{"formula": "anti-NiAs-type NNb", "xc": "CHGNet 0.3.0 (machine-learned potential)", "lowest zone-centre optic mode frequency (negative when imaginary) [cm^-1]": 114.1}
{"formula": "Ti3Mo5", "sg": "Cmmm", "xc": "EAM (force field)", "lowest zone-centre optic mode frequency (negative when imaginary) [cm^-1]": 144.8}